{"compound": "Si–N bond-breaking reaction between H3PO4 and Si(NHSiH3)2(NH2)-NH2 (silicon nitride in the cluster approximation) under aqueous conditions", "system": "with 3 extra explicit water molecules and 1 M etchant, via an associative route", "method": "ωB97M-V/SMD//B3LYP-D4", "remark": "this method missed its lab check", "electronic energy of the reactant complex relative to the separated reactants [kJ/mol]": -76.5, "electronic energy of the first transition state relative to the separated reactants (Si-O forms and H transfer) [kJ/mol]": -64.0, "electronic energy of the intermediate relative to the separated reactants (adduct) [kJ/mol]": -139.1, "electronic energy of the second transition state relative to the separated reactants (Si-N breaks) [kJ/mol]": -110.9, "electronic energy of the product complex relative to the separated reactants [kJ/mol]": -202.7}
{"compound": "amorphous Al2O3 with 7.2 OH per nm²", "system": "surface Al atom (bonded to 5 O, and to O of the adsorbate; 2.0 Å below the adsorbate-free surface's top heavy atom) beside intact adsorbed RuCpEt(CO)2, coverage 0.90 per nm²", "method": "r²SCAN+rVV10", "remark": "one small patch, and a learned potential made the glass; the surface is metastable, as it has a lower form", "shortest bond length Al-O [Å]": 1.82, "longest bond length Al-O [Å]": 2.01, "bond length Al-O (to the adsorbate) [Å]": 2.20}
{"compound": "rhodium aluminide", "space_group": "Pm-3m", "system": "B bound to the Rh vacancy, B coordinated by 8 Al and 6 Rh, vacancy formation energy included, B from B2H6 releasing H2, removed Rh referenced to elemental Rh", "method": "PBEsol on rescaled r²SCAN geometries", "remark": "not checked against measurements", "solution energy (without zero-point energy) [eV]": 4.35, "solution energy (with zero-point energy from r2SCAN) [eV]": 3.95}
{"compound": "InGaZnO4 (amorphous, quench rate = 3 K/ps)", "system": "In atom (bonded to 5 O; 2.46 Å from the defect) at an O vacancy holding one H (charge -1; as H on metal; the missing O was bonded to 1 In and 2 Ga; nearest metals Ga at 1.6 Å, In at 1.6 Å, Ga at 2.2 Å, In at 3.1 Å and Ga at 3.6 Å)", "method": "HSE06 on r²SCAN geometries", "remark": "such values missed their lab check, which had only other elements; a learned potential made the glass; metals trap two of the electrons, and in HSE06 such forms are almost never as stable as charge +1; the sign means little, as η is near 1", "quadrupole coupling C_Q of ¹¹⁵In [MHz]": -201}
{"compound": "2H-tungsten disulfide", "space_group": "P6_3/mmc", "system": "O interstitial, optimal growth conditions for doping, O at -2.2 eV on a chemical-potential scale where the pure element is 0", "method": "r²SCAN+rVV10 with HSE06 band edges", "remark": "a lower state may be missing; not checked against measurements", "formation energy with Fermi level at valence band top (charge 0) [eV]": 2.15, "formation energy with Fermi level in mid gap [eV]": 2.15}
{"compound": "polar o-Hf0.5Zr0.5O2 co-doped on the cation sublattice with Ge (6.25%) and Ti (6.25%)", "system": "σ = 0, Hf14Zr14Ge2Ti2O64 SQS (one configuration), monodomain, direction 1 = longest axis, direction 3 = +P defined from the fluorite structure", "method": "HSE06", "remark": "not checked against measurements; the polar phase is strongly distorted; functionals disagree widely", "piezoelectric constant e33 [C/m²]": -3.11}
{"compound": "a-Si3N4 with an areal density of 4.3 per nm² for NH2 and 4.3 per nm² for NH", "system": "inhibitor layer of isopropanol (bound by iPrOH → C3H7O* + H*, opening a bond of the surface), 1.16 nm² supercell, coverage of 0.9 molecules/nm²", "method": "r²SCAN+rVV10", "remark": "one patch of a glass that a learned potential made; sensitive to the site; the slab has a lower form; this layer may not form", "highest occupied level of the slab (relative to vacuum) [eV]": -4.34, "lowest unoccupied level of the slab (relative to vacuum) [eV]": -0.68}
{"compound": "gas-phase reaction HfCl4 + cyclo[NHSiH2NHSiH2] → Hf(cyclo[NSiH2NHSiH2])Cl3 + HCl", "system": "second reactant: a molecular model of a silazane ring of two Si; surface modeled: silicon nitride", "method": "ωB97X-D3(BJ)", "Hf-Cl distance (reacting bond in the first reactant) [Å]": 2.31, "Hf-Cl Mayer bond order (reacting bond in the first reactant)": 1.17, "Hirshfeld charge on the Hf in the first reactant [e]": 0.66}
{"compound": "germanium", "space_group": "Fd-3m", "system": "isotropic in-plane tensile strain, (111) orientation, out-of-plane lattice spacing optimized", "method": "r2SCAN", "distance between the Ge-Ge neighbours that the load stretches most (at 0% biaxial strain) [Å]": 2.460, "distance between the Ge-Ge neighbours that the load stretches most (at 0.8% biaxial strain) [Å]": 2.474, "distance between the Ge-Ge neighbours that the load stretches most (at 2% biaxial strain) [Å]": 2.495, "distance between the Ge-Ge neighbours that the load stretches most (at 4% biaxial strain) [Å]": 2.532, "distance between the Ge-Ge neighbours that the load stretches most (at 6% biaxial strain) [Å]": 2.569, "distance between the Ge-Ge neighbours that the load stretches most (at 8% biaxial strain) [Å]": 2.605}
{"compound": "VSi2", "space_group": "P6222", "system": "jump of one host Si atom into a neighboring Si vacancy, 2.47 Å jump with fractional vector 0.33, 0.16, 0.33", "method": "RPBE", "remark": "not checked against measurements", "energy barrier [eV]": 0.69}
{"compound": "reaction Mo((CH3)3CN)2Cl2* + Al(CH3)3* → Mo((CH3)3CN)2Cl* + Al(CH3)3Cl* on Mo(110)", "method": "r²SCAN+rVV10//rev-vdW-DF2", "remark": "the same calculation in rev-vdW-DF2 missed its lab check; only an estimate, as no saddle converged; the top lies below the separated reactants or products", "activation barrier from the separately adsorbed reactants [eV]": 0.84}
{"compound": "aqueous SiH2-Si on an edge of a ten-atom cage cut from silicon and capped with H, as on a (100) face", "system": "before the bond indicated by the dash is attacked", "method": "ωB97M-V/SMD//B3LYP-D4", "Si-Si Wiberg bond order (bond to the leaving group)": 0.99, "intrinsic atomic orbital charge on the central Si [e]": 0.24, "intrinsic atomic orbital charge on the leaving Si [e]": 0.03, "HOMO energy [eV]": -9.508, "LUMO energy (may be a diffuse state) [eV]": 0.382}
{"compound": "conversion of singlet octahedral [InF(OH)(H2O)4]⁺ to singlet trigonal bipyramidal [InF(OH)(H2O)3]⁺ in aqueous solution", "system": "stoichiometry completed with H₂O(l)", "method": "ωB97M-V/SMD//B3LYP-D4 with no outer waters", "remark": "not checked against measurements", "standard Gibbs energy change at 25 °C [kJ/mol]": 14.9}
{"compound": "fluorinated bixbyite In2O3(111) at a coverage of 10.1 F atoms nm⁻²", "system": "surface In atom (bonded to 3 O and 4 F; 1.9 Å below the surface's top heavy atom)", "method": "r²SCAN ΔSCF on r²SCAN+rVV10 geometries", "remark": "its lab check passed, but had no case like this; one of several forms of this termination; its calibration, in a metal, may not carry over", "core-level In 3d5/2 binding energy (from the vacuum level, calibrated to one measured line) [eV]": 451.22}
{"compound": "fcc Ir(111) under a graphene monolayer", "system": "surface cell area 102 Å²", "method": "PBEsol+SOC + Boltzmann transport", "remark": "the same calculation in r2SCAN missed its lab check", "diffuseness 1 - p of electron scattering (share of drift momentum lost, 0 if specular)": 0.500, "added resistivity times thickness per surface of a thick film [μΩ cm nm]": 3.12}
{"compound": "Pd3Pb", "space_group": "Pm-3m", "system": "r²SCAN geometry", "method": "r2SCAN", "product ρλ of resistivity and mean free path (constant mean free path) [×10⁻¹⁶ Ω m²]": 62.1}
{"compound": "gas-phase reaction Ru2Cl8 → 2 RuCl4", "method": "r²SCAN-D4//PBE0-D3(BJ)", "remark": "not checked against measurements; a ground state's spin is unsure", "dissociation enthalpy at 298 K [kJ/mol]": 109.2}
{"compound": "ordered Hf0.5Zr0.5O2", "space_group": "Cmmm", "system": "Fe incorporated on the Hf sublattice", "method": "DD-RSH-CAM", "distance from the Fe atom to its nearest neighbour, O (charge +2) [Å]": 1.93, "displacement of the Fe atom from the lattice site (charge +2) [Å]": 0.15, "distance from the Fe atom to its nearest neighbour, O (charge -1) [Å]": 2.07, "displacement of the Fe atom from the lattice site (charge -1) [Å]": 0.00, "distance from the Fe atom to its nearest neighbour, O (charge -2) [Å]": 2.13, "displacement of the Fe atom from the lattice site (charge -2) [Å]": 0.00}
{"compound": "bare Ru(0001) slab", "system": "F atom (in F3S; bonded to S; F-S 1.63 Å; one of 2 alike) of reacted SF4 (split into F3S (on Ru) and F (on Ru)), adsorbate coverage of 0.99 per nm²", "method": "r²SCAN on r²SCAN+rVV10 geometries", "remark": "other products may be lower", "Bader charge of F (ground state) [e]": -0.65, "Bader charge of F (with the core hole, counting its charge) [e]": 0.00, "adsorbate's gain of Bader electrons with the core hole (which overstates the charge transfer)": 0.76, "range of the initial-state F 1s shifts over the like atoms (highest less lowest) [eV]": 0.15}
{"compound": "non-crystalline SiO2 with 4.1 surface OH groups per square nanometer", "system": "tricarbonyl(1,3-cyclohexadiene)ruthenium adsorbed, supercell area of 1.45 nm²", "method": "rev-vdW-DF2//r²SCAN+rVV10", "remark": "not checked against measurements; one patch of a glass that a learned potential made; the slab has a lower form", "molecular adsorption energy (negative if bound) [eV]": -0.81}
{"compound": "gaseous ZnClBr", "system": "name: bromochlorozinc", "method": "B2GP-PLYP-D3(BJ)//ωB97X-D3(BJ)", "remark": "not checked against measurements", "adiabatic ionization energy [eV]": 10.91, "vertical electron affinity [eV]": 0.31, "adiabatic electron affinity [eV]": 1.14, "anion vertical detachment energy [eV]": 2.34}
{"compound": "methyl-terminated OSG (SiCOH) with Me/Si = 1.0 (Si22C22O33H66 cell)", "system": "one N2 molecule, closest guest–host pair N···H at 2.46 Å, in one cell's bottleneck centred 1.81 Å from the nearest atom of the glass without the guest", "method": "r²SCAN+rVV10", "remark": "the glass is a bond-switching model; one of the path's saddles is unconfirmed, so the barrier may be too low", "length of the hop over the barrier [Å]": 3.2, "largest net move of an atom of the glass in the hop over the barrier [Å]": 2.8, "barrier of that single hop from its shallower side (at coarser settings) [eV]": 0.09, "barrier of that single hop from its deeper side (at coarser settings) [eV]": 0.15}
{"compound": "intermediate in the gas-phase oxidative addition of SiH4 to RhCl3 to give RhH(SiH3)Cl3", "system": "singlet, both breaking and forming bonds present", "method": "PW6B95-D3(BJ)//ωB97X-D3(BJ)", "remark": "not checked against measurements; a ground state's spin is unsure", "enthalpy at 298 K relative to the separated reactants [kJ/mol]": -65.8}
{"compound": "Si–N bond cleavage by aqueous H2F3⁻ in the silicon nitride cluster model Si(NHSiH3)3-NH2", "system": "with 3 extra explicit water molecules and 1 M etchant, via an associative route", "method": "PBE0-D3(BJ)/SMD//B3LYP-D4", "remark": "this method missed its lab check; ωB97M-V's Si-N barriers are far below those from measured etch rates", "Gibbs energy barrier at 25 °C (largest rise from the reactants or any minimum reached first) [kJ/mol]": 31.0, "log10 of the Eyring rate per bond in s⁻¹ (25 °C, 1 mol/L of etchant)": 7.4}